DFT results

gas-phase insertion Ti(N(CH3)2)2Cl2 + SiH2 → Ti(N(CH3)2)2(SiH2Cl)Cl; ωB97X-D3(BJ); Hirshfeld charge of the titanium atom in the product: 0.38 e; Hirshfeld charge of the silicon atom in the product: 0.15 e
gas-phase insertion TiCpCl3 + SiH2 → Ti(SiH2Cl)CpCl2; ωB97X-D3(BJ); Hirshfeld charge of the titanium atom in the product: 0.27 e; Hirshfeld charge of the silicon atom in the product: 0.18 e